Simulation summary

DFT (r2SCAN) run on YB12 [Fm-3m], (331) surface finished: E_vac − EF = 3.9 eV [experiment: YB12 (Fm-3m): work function 4.6 eV]
DFT (r2SCAN) run on (111)-oriented Hf6Sn2O surface [Fm-3m, cubic] finished: E_vac − EF = 4.2 eV
DFT (r2SCAN) run on (10-12)-oriented VMo2 surface [P-3m1, trigonal] finished: E_vac − EF = 4.0 eV
DFT (r2SCAN) run on (010)-oriented NiCu4Al5 surface [C2/m, monoclinic], NM calculation finished: E_vac − EF = 4.8 eV
DFT (r2SCAN) run on (131)-oriented C49 ZrSi2 surface finished: E_vac − EF = 4.3 eV [experiment: ZrSi2 (Cmcm): work function 3.95 eV]
DFT (r2SCAN) run on Hf2NbAl [Cmcm], (221) surface finished: E_vac − EF = 4.2 eV
DFT (r2SCAN) run on (11-24)-oriented LaNiP surface [P6_3/mmc, hexagonal], NM calculation finished: E_vac − EF = 3.0 eV
r²SCAN+rVV10 run on KAu8Ga14 [P-3m1], (0001) surface finished: E_vac − EF = 1.6 eV
DFT (r2SCAN) run on Tc5Si3 [P63/mcm], (10-12) surface finished: E_vac − EF = 4.7 eV
DFT (r2SCAN) run on CdIn [I41/a], (231) surface finished: E_vac − EF = 4.0 eV
DFT (r2SCAN) run on (103)-oriented SrAg2Si2 surface [I4/mmm, tetragonal] finished: E_vac − EF = 3.7 eV
DFT (r2SCAN) run on ThB12 [Fm-3m], (331) surface finished: E_vac − EF = 3.7 eV
DFT (r2SCAN) run on (302)-oriented SrPt2Ge2 surface [P2_1/c, monoclinic] finished: E_vac − EF = 3.8 eV
r²SCAN+rVV10 run on (100)-oriented TiTe3 surface [P2_1/m, monoclinic] finished: E_vac − EF = 4.6 eV
DFT (PBEsol) run on (01-15)-oriented SrLa2Si2S2 surface [R-3m, rhombohedral] finished: E_vac − EF = 3.4 eV
DFT (r2SCAN) run on (310)-oriented Sc3C4 surface [Immm, orthorhombic] finished: E_vac − EF = 2.7 eV
r²SCAN+rVV10 run on MgAuGa [P-62m], (30-32) surface finished: E_vac − EF = 4.0 eV
DFT (r2SCAN) run on TlTe [Fm-3m], (311) surface finished: E_vac − EF = 5.2 eV
r²SCAN+rVV10 run on Sn2Sb [I41/amd], (116) surface finished: E_vac − EF = 4.3 eV
DFT (PBEsol) run on (310)-oriented Mg3SiN surface [Pm-3m, cubic] finished: E_vac − EF = 3.5 eV
DFT (r2SCAN) run on (10-12)-oriented Mn3Ni2Rh surface [P-3m1, trigonal] finished: E_vac − EF = 4.4 eV
DFT (r2SCAN) run on (10-10)-oriented NbW3 surface [R-3m, rhombohedral] finished: E_vac − EF = 4.1 eV
DFT (PBEsol) run on Li6Al2Si [P-3m1], (01-11) surface finished: E_vac − EF = 3.1 eV
DFT (r2SCAN) run on (20-21)-oriented GaP surface [P6_3/mmc, hexagonal] finished: E_vac − EF = 4.5 eV [experiment: GaP (F-43m): work function 4.8 eV]
r²SCAN+D4 run on Ta2C [R-3m], (10-17) surface finished: E_vac − EF = 3.9 eV
r²SCAN+rVV10 run on (101)-oriented ThCu5Sn surface [Pnma, orthorhombic] finished: E_vac − EF = 4.4 eV
DFT (r2SCAN) run on Zr2B2N [R-3m], (01-18) surface finished: E_vac − EF = 3.7 eV
DFT (r2SCAN) run on Zr2WN2 [P4/nmm], (001) surface finished: E_vac − EF = 1.6 eV
DFT (r2SCAN) run on (210)-oriented ZrNb9 surface [P4/m, tetragonal] finished: E_vac − EF = 4.2 eV
DFT (r2SCAN) run on (111)-oriented orthorhombic Co2P surface finished: E_vac − EF = 4.7 eV
DFT (PBEsol) run on (111)-oriented LuGa3 surface [Pm-3m, cubic] finished: E_vac − EF = 4.2 eV
r²SCAN+rVV10 run on (103)-oriented SrZn2Sb2 surface [P4/nmm, tetragonal] finished: E_vac − EF = 3.9 eV